{"formula": "(100) TiVO4 surface", "sg": "Cmmm", "case": "6.4 Å film", "xc": "DFT-PBEsol", "remark": "doubtful", "DOS within ~0.2 eV of E_F [states/eV per atom]": 0.225, "spin polarisation of the electronic states near the Fermi level [%]": 93.93}
{"formula": "(001) rocksalt MgS surface", "sg": "Fm-3m", "case": "12.9 Å film", "xc": "DFT-r2SCAN", "electron affinity χ [eV]": 2.3}
{"formula": "HfTi7Si8", "sg": "Pm", "case": "neutral Si vacancy (site 8 of 8), 32-atom cell, from the pure elements", "xc": "r2SCAN+rVV10", "remark": "doubtful: it includes the strain energy of another functional's geometry", "formation enthalpy [eV]": 2.8}
{"formula": "Cu2SO4", "sg": "Fddd", "case": "sheet, 1 layer", "xc": "r2SCAN+D4", "m_e* [m_e]": 0.89}
{"formula": "ordered W0.75Mo0.25Se2", "sg": "P-6m2", "case": "neutral V_W (site 1 of 2), 36-atom cell, from the pure elements", "xc": "PBE+D3(BJ)", "formation enthalpy [eV]": 4.9}
{"formula": "Rb2ZnNiCl6", "sg": "P-3m1", "xc": "DFT-PBEsol", "volume per atom [Å^3/atom]": 24}
{"formula": "InGaS2Te", "sg": "Imm2", "xc": "DFT-HSE06", "calculated E_g^dir [eV]": 2.696}
{"formula": "(010) ordered InP0.75As0.25 surface", "sg": "Cm", "case": "10.5 Å film", "xc": "DFT-r2SCAN", "surface formation energy [J/m2]": 0.6}